We ran DFT (PBE) on cubic TlCa₃N (space group No. 221) and found that its average volume per atom is 24.2 Å3/atom.
We ran DFT (PBE) on orthorhombic AuK₅O₂I₂ (space group No. 55) and found that its crystal density is 3.85 g/cm³, its energy relative to competing phases is -16 meV per atom and its energy of cohesion is 2.87 eV atom⁻¹.